compound; symmetry; system; theory; remark; result
Sc2GaAlN4; P3m1; -3% biaxial strain in the (0001) plane, other dimensions held; DFT (PBEsol); -; "E_strained − E_unstrained 29.02 meV per atom; half-trace of the in-plane stress tensor (compression negative) -13.06 GPa"
BiSbSeTe2; -; freestanding sheet, +3% in-plane uniaxial strain perpendicular to the shortest lattice vector; PET-OMat-S (machine-learned potential); -; "E_strained − E_unstrained 4.327 meV per atom; in-plane uniaxial stress (+ tensile, − compressive) 1.446 N/m"
HfTiSi2C4; P3m1, trigonal; ε_biax = +1.5% in the (0001) plane; vdW-DF-cx; -; "E_strained − E_unstrained 6.061 meV per atom; half-trace of the in-plane stress tensor (compression negative) 5.204 GPa"
Mg7V; I4/mmm, tetragonal; ε_biax = -1.2% in the (110) plane; PET-OMat-S (machine-learned potential); doubtful; "E_strained − E_unstrained 0.574 meV per atom; half-trace of the in-plane stress tensor (compression negative) -0.454 GPa"
spinel Co3O4; -; ε_biax = -1.5% in the (111) plane; DFT (PBEsol); "not the ground state; doubtful"; E_strained − E_unstrained 4.816 meV per atom
ordered W0.25Mo0.75N; P-3m1, trigonal; uniaxially strained by -2.25% along [0001]; PET-MAD-S 1.6 (machine-learned potential); -; "E_strained − E_unstrained 7.721 meV per atom; uniaxial stress (+ tensile, − compressive) -10.92 GPa"
beta-Zn2V2O7; C2/m; -1.2% uniaxial strain along [100]; MACE-MPA-0+D3(BJ) (machine-learned potential); -; "E_strained − E_unstrained 0.282 meV per atom; uniaxial stress (+ tensile, − compressive) -0.644 GPa"
PtNiCu2; C2/m, monoclinic; ε_biax = +3% in the (010) plane; PET-OMat-S (machine-learned potential); -; "E_strained − E_unstrained 20.54 meV per atom; half-trace of the in-plane stress tensor (compression negative) 8.402 GPa"
NaCl-type HoBi; -; +1.5% shear deformation between [110] and [001]; SevenNet-0 (machine-learned potential); -; "E_strained − E_unstrained 0.167 meV per atom; shearing stress 0.113 GPa"
PtNi3Ge4; Pm, monoclinic; ε_biax = +2.25% in the (100) plane; DFT (PBEsol); doubtful; E_strained − E_unstrained 7.982 meV per atom
Cd3Se2Te; P3m1; +1.2% shear strain between [1-100] and [11-20]; DFT (PBE); -; "E_strained − E_unstrained 0.234 meV per atom; shearing stress 0.189 GPa"
ordered W0.5Mo0.5Co3; P-6m2, hexagonal; +3.6% shear deformation between [1-100] and [0001]; EAM (force field); -; "E_strained − E_unstrained -25.59 meV per atom; shearing stress 1.405 GPa"
Cd4SSeTe2; Pm; -1.5% biaxial strain in the (001) plane; DFT (PBEsol); -; "E_strained − E_unstrained 2.822 meV per atom; half-trace of the in-plane stress tensor (compression negative) -0.991 GPa"
NbTi3O8; C2/m, monoclinic; uniaxially strained by +2.4% along [100]; MACE-MPA-0 (machine-learned potential); -; "E_strained − E_unstrained 2.451 meV per atom; uniaxial stress (+ tensile, − compressive) 3.026 GPa"
Y3SiN4Br; P-43m, cubic; +1.5% shear deformation between [110] and [001]; DFT (PBE); -; "E_strained − E_unstrained 0.581 meV per atom; shearing stress 0.769 GPa"
BaMo6S8 Chevrel phase; -; under biaxial strain of +1.6% in the (0001) plane, other dimensions fixed; PET-OMat-S (machine-learned potential); -; "E_strained − E_unstrained 3.077 meV per atom; half-trace of the in-plane stress tensor (compression negative) 1.464 GPa"